Q: What does r²SCAN with HSE06 band edges give for an O-for-S substitution (O_S) in Zn4SeS3 in No. 215 (an ordered alloy, with the pure elements as reservoirs) (remark: not checked against measurements)?
A: The formation energy with Fermi level in mid gap is -0.50 eV and the most stable charge with Fermi level in mid gap is 0.00 e.